Calculations on the ($\mathrm{S_{O}}$ + $\mathrm{O_{i}}$) complex in α-quartz silicon(IV) oxide (P3$_{2}$21) (charge +1, spin 1/2, about C1 symmetry, nucleus: S with 1 O at 1.57 Å and 1 Si at 2.17 Å, part of the defect and with the most spin) with PBEsol on HSE06 geometries (remark: the isotropic part lacks core polarization) yield an isotropic ³³S hyperfine constant of 12.3 MHz and a uniaxial hyperfine constant (A∥ − a)/2 of sulfur-33 of 68.9 MHz.